We ran r²SCAN+rVV10 on hexagonal Ag2V3S6Te(10-10) surface [P-62m] (slab thickness = 14.1 Å) and found that its work function Φ is 4.8 eV. When hexagonal intermetallic RuCoNi2(11-20) surface [P-6m2] (slab thickness = 6.4 Å) is calculated with BEEF-vdW, the work function Φ is 4.7 eV. When hexagonal barium calcium arsenide BaCaAs2(11-20) surface [P-6m2] (slab thickness = 7.1 Å) is calculated with LDA (remark: doubtful: the cells may differ in a second way, such as a distortion that only some of them made, so their differences needn't come from the stated change), the work function Φ is 2.9 eV. We ran r²SCAN on hexagonal intermetallic Mg3Y3Rh2Zn(10-10) surface [P-62m] (slab thickness = 6.4 Å) and found that its work function Φ is 3.2 eV. When monoclinic gallium vanadium oxide Ga2V2O7(110) surface [C2/m] (slab thickness = 9.7 Å) is calculated with PBEsol, the work function Φ is 4.5 eV. We ran PBEsol on cubic niobium aluminum carbide Nb3Al2C(001) surface [P4132] (slab thickness = 7.1 Å) and found that its work function Φ is 4.0 eV. We ran LDA on tetragonal cobalt zinc silicide Co2ZnSi(110) surface [P4/mmm] (slab thickness = 15.2 Å) and found that its work function Φ is 5.1 eV. When orthorhombic titanium palladium silicide TiPdSi(110) surface [Pnma] (slab thickness = 9.7 Å) is calculated with r²SCAN+D3(BJ), the work function Φ is 4.1 eV. When hexagonal intermetallic ZrCu3(10-10) surface [P63/mmc] (slab thickness = 9.7 Å) is calculated with r²SCAN+SOC, the work function Φ is 3.7 eV. When the (110) surface of TiMo2Al [F-43m] (4.4 Å film) is calculated with r²SCAN+rVV10, the work function Φ is 4.6 eV. We ran r²SCAN on the (010) surface of Ag5In2Sn2 [P-1] (20.3 Å film) and found that its work function Φ is 4.1 eV. When alpha-Fe2O3(11-20) surface [R-3c] (slab thickness = 4.7 Å) is calculated with PBEsol (remark: doubtful), the work function Φ is 5.5 eV. When Fe2O3 (R-3c) is measured, the work function is 5.4 eV (average for clean surface). We ran optB88-vdW on L12 TaRh3(111) surface (slab thickness = 17.8 Å) and found that its work function Φ is 5.3 eV. We ran PBEsol on hexagonal intermetallic KSrBi(10-10) surface [P63/mmc] (slab thickness = 20.4 Å) and found that its work function Φ is 3.6 eV. When the (11-20) surface of SrCu3 [R-3m] (8.3 Å film) is calculated with r²SCAN, the work function Φ is 3.4 eV. When orthorhombic copper platinum antimonide CuPtSb(001) surface [Cmce] (slab thickness = 12.9 Å) is calculated with HSE12s, the work function Φ is 4.8 eV. When a (100)-oriented slab of intermetallic Ir3Ni (thickness ~8 Å, Be replacing the outermost Ir atoms) is calculated with PBEsol, the work function Φ is 3.9 eV. When orthorhombic intermetallic SrCa2Ir(001) surface [Cmcm] (slab thickness = 4.6 Å) is calculated with r²SCAN, the work function Φ is 2.7 eV. We ran r²SCAN+D3(BJ) on the (10-10) surface of YRh2Sn [P63/mmc] (7.7 Å film) and found that its work function Φ is 3.7 eV. We ran optPBE-vdW on trigonal intermetallic BaZn2Bi2(10-11) surface [P-3m1] (slab thickness = 10.8 Å) and found that its work function Φ is 3.8 eV. We ran PBEsol on tetragonal lanthanum iridium germanide LaIr4Ge6(001) surface [I-42m] (slab thickness = 8.9 Å) and found that its work function Φ is 4.7 eV. When hexagonal calcium silver gold arsenide Ca2AgAuAs2(11-20) surface [P-6m2] (slab thickness = 6.6 Å) is calculated with PBEsol, the work function Φ is 4.3 eV. When a (110)-oriented slab of intermetallic Ni4Zn (film thickness ~12 Å, {210}-oriented with respect to the parent cubic axes) is calculated with r²SCAN (remark: doubtful), the work function Φ is 4.4 eV. When orthorhombic hafnium zirconium titanium nitride HfZr2TiN2(010) surface [Amm2] (slab thickness = 7.6 Å) is calculated with r²SCAN, the work function Φ is 3.3 eV. We ran r²SCAN on hexagonal tantalum molybdenum nitride TaMoN2(11-20) surface [P-6m2] (slab thickness = 4.3 Å) and found that its work function Φ is 3.8 eV. We ran r²SCAN on rhombohedral yttrium nickel aluminum germanide YNiAl4Ge2(11-20) surface [R-3m] (slab thickness = 4.1 Å) and found that its work function Φ is 4.0 eV. We ran HISS on rhombohedral Sn4SbP2(11-20) surface [R-3m] (slab thickness = 10.2 Å) and found that its work function Φ is 4.4 eV. When a (110)-oriented slab of intermetallic Ti2TaMo3 (thickness ~9 Å, W replacing the outermost Ti atoms) is calculated with r²SCAN, the work function Φ is 4.7 eV. We ran TASK on the (11-20) surface of HfCuZn [P-6m2] (12.8 Å film) and found that its work function Φ is 4.3 eV. We ran r²SCAN on the (110) surface of SrCd2 [Imma] (4.3 Å film) and found that its work function Φ is 2.9 eV. We ran MS0 on the (11-20) surface of Ag6Al [R-3] (3.8 Å film) and found that its work function Φ is 4.3 eV. We ran BLYP on tetragonal intermetallic Sc3Au2Cu(110) surface [P4/mmm] (slab thickness = 7.0 Å) and found that its work function Φ is 2.7 eV.